Simulation summary

When BiI3 (R-3) is measured, the formation enthalpy is -150.6 kJ/mol, or -0.3902 eV/atom (298 K). Within r2SCAN+D3(BJ), rhombohedral bismuth triiodide is found to have a formation energy of -0.80 eV/atom.
Pd3PtZn2 (space group P4/mmm, #123) was studied in PET-OMat-S (machine-learned potential), where its shear modulus (Hill average) equals 52.51 GPa, its Young's modulus (Hill average) equals 142.0 GPa, its elastic constant C11 equals 228.2 GPa, its elastic constant C12 equals 105.5 GPa, its elastic constant C13 equals 147.2 GPa and its elastic constant C33 equals 181.0 GPa.
Within v2-sregTM, Cd substituting for La (site 2 of 2) in La2W2O9 (space group P-1) (1 in 4) is found to have a calculated widest gap near the Fermi level of 2.241 eV and a calculated gap between filled and empty levels of 0.772 eV.
Ti4CrAlC2 (11-20) (space group P-6m2, #187) (thickness t = 4.5 Å) was studied in DFT (PBEsol), where its net magnetic moment equals 0.00 μB/atom.
Within r2SCAN meta-GGA, ordered Sn0.4Ge0.2Si0.4 (space group P1, #1) is found to have a calculated widest gap near the Fermi level of 0.487 eV and a calculated gap between filled and empty levels of 0.487 eV.
A neutral vacancy on the Al sublattice (14-fold site) in Ru2IrNiAl4 (space group R-3m, #166) (32-site supercell) was studied in DFT (PBEsol), where its density of states within about 0.4 eV of the Fermi level equals 0.368 states/eV per atom.
The (110) surface of Sr4PbS5 (space group I4/m) (6.7 Å film) was studied in r2SCAN meta-GGA, where its calculated band gap equals 2.72 eV.
Within HSE06 hybrid DFT, BaHgAsF (100) (space group P4/nmm, #129) (thickness t = 8.9 Å) is found to have an electron affinity of 2.46 eV.
Within HISS, a (10-10) film of Y3NiIn5 (about 13 Å thick (on the ordered crystal's own axes)) (remark: doubtful) is found to have a work function of 3.78 eV.
Within rVV10, RhPCl2 (space group P3m1, #156) is found to have a hole mass (harmonic mean over directions) of 1.277 m_e, a shear modulus (Hill average) of 19.29 GPa, a Young's modulus (Hill average) of 50.32 GPa, an elastic constant C11 of 107.7 GPa and an elastic constant C12 of 37.90 GPa.
Within DFT (PBEsol), the (110) surface of NiTeO4 (space group Imma) (6.4 Å film) (remark: not the ground state) is found to have a surface energy of 0.30 J/m2.
Within optB88-vdW, ordered RuGe0.5Sn0.5 (110) (space group P4/mmm, #123) (thickness t = 8.7 Å) is found to have a surface energy of 1.14 J/m2.
Zn-site Ag in Mg4Zn3O7 (space group R3, #146) (sublattice concentration 1/6) was studied in DFT (PBEsol), where its calculated widest gap near the Fermi level equals 1.378 eV and its calculated gap between filled and empty levels equals 0.165 eV.
CrPd14Ag (space group P4/mmm) was studied in HSE06 hybrid DFT, where its density of states within about 0.4 eV of the Fermi level equals 0.612 states/eV per atom, its spin polarisation near the Fermi level equals -56.54 % and its largest spin moment on one atom equals 3.633 μB.
Rh8Cu (110) (space group I4/mmm, #139) (thickness t = 11.3 Å) was studied in r2SCAN meta-GGA, where its work function equals 5.09 eV.
Within r2SCAN meta-GGA, NbSi7N8O4 (space group P1, #1) (pair in the close arrangement) (remark: doubtful: the cell isn't fully relaxed) is found to have an interaction energy of the pair (negative for attraction) of -0.982 eV.
ScBiTe3 (space group R3m, #160) was studied in SOGGA, where its calculated smallest direct gap equals 1.049 eV.
An ultrathin sheet of SnPtS3Se (space group Cm, #8) (2 layers thick) was studied in r2SCAN-L (remark: doubtful), where its ionization energy equals 6.33 eV.
Pd2Ga3 (space group C2/m, #12) was studied in DFT (PBEsol), where its density of states within about 0.4 eV of the Fermi level equals 0.270 states/eV per atom.
An ultrathin sheet of V2MoSe6 (space group C2/m, #12) (thickness 1 layer) was studied in PBEsol+DMFT, where its calculated band gap equals 0.00 eV.
In the lab, Co (Fm-3m) shows a mean surface energy of 1.95 J/m² (solid-vapour, near melting point). The (0001) facet of Co (cobalt) (space group P6/mmm, #191) (thickness t = 11.2 Å) was studied in optPBE-vdW, where its surface energy equals 2.79 J/m2.
Within HSE06+D3, an ultrathin sheet of YBiO2I2 (space group P4mm, #99) (2 layers thick) (remark: doubtful) is found to have an electron affinity of 4.48 eV.
Ag3CuIn8 (space group P422) was studied in r2SCAN meta-GGA, where its lattice constant a equals 6.836 Å and its lattice constant c equals 5.561 Å.
Au substituting for Hg in Cu2HgSiS4 (space group Pmn21) (1 in 4) was studied in HSE06 hybrid DFT, where its calculated gap between filled and empty levels equals 0.000 eV.